Compound	Symmetry	Method	ρ [g/cm^3]	Decomposition energy (negative if stable) [meV atom⁻¹]	Cohesive energy [eV atom⁻¹]	D(E_F) [per eV per atom]
tetragonal LiTi3O4	I4/mmm	r2SCAN	4.85	98	6.11	0.36
tetragonal TaGaAs	P4/nmm	r2SCAN	10.69	82	4.95	0.36